First-principles data

Formula, Space group, System, Method, Remark, Result
Ca3Sc4O8, "R-3m, No. 166", -, r²SCAN, -, bulk modulus K 140 GPa
CuTa3O8, C2/c, -, r²SCANh, -, heat of formation -2.8 eV atom⁻¹
RuBeSi, Fdd2, (111) surface, r²SCAN, may be polar, surface energy σ 2.6 J/m2
MgInAlS4, "I-4, No. 82", -, r²SCAN, -, ε_elec from r2SCAN 4.52